Computed values

| Compound | Symmetry | Case | Theory | Remark | Result |
|---|---|---|---|---|---|
| AgZn2O(BO3) | P21/c | element: Ag, temperature: 600, vacancies: 2 | PET-MAD, by classical dynamics | - | log10 partial ionic conductivity of silver at 600 K with 2% of Ag sites unoccupied (MD with a universal ML force field, value or upper bound) -1.42 S/cm; Arrhenius barrier E_act for Ag diffusion at a vacancy fraction of 2% on Ag sites, by MD with a universal ML force field 0.35 eV |
| CdMg₂Se₃ | C2/c | - | r2SCAN+rVV10 | - | bulk elastic modulus 70 GPa |
| CaSi₇N₁₀ | Pc | - | r²SCAN | - | theoretical density 2.94 g cm⁻³; formation energy ΔEcp relative to the most competing phases 54 meV per atom; energy of cohesion 5.87 eV atom⁻¹ |
| AgCuCdSnSe4 | I-4 | - | HSE06+D3 | - | net magnetic moment μ 0.0 μ_B/atom |
| Ni₂TbSb₂(100) surface | P4/nmm | without spin polarization | r²SCAN | - | E_vac − EF 4.2 eV |
| Ta₇LaO₁₉ | P-6c2 | - | r²SCAN | - | energy of the self-trapped electron level below the conduction band edge 0.68 eV; self-trapping energy of the electron polaron 0.21 eV |
| ordered K₀.₅Li₀.₅Te | Pnma | - | r2SCAN+rVV10 | - | net magnetic moment μ 0.0 μ_B/atom |
| Ti₈HgCa₃F₄₀ | Cm | - | PBE0 | - | theoretical density 2.95 g cm⁻³; formation energy ΔEcp relative to the most competing phases 23 meV per atom |
| Nd₂SrSe₄ | I-42d | - | GW (G₀W₀@r2SCAN) | 4f levels left out | calculated electronic band gap 3.1 eV |
| Mg₂K₃F₇(001) surface | I4/mmm | - | r²SCAN | - | specific surface energy 0.2 J/m^2 |
| CsMo3S3 | P63/m | (10-10) surface | r²SCAN | - | specific surface energy 0.2 J/m^2 |
| Ti₆C(2-1-11) surface | P-31m | - | r²SCAN | - | E_vac − EF 4.0 eV |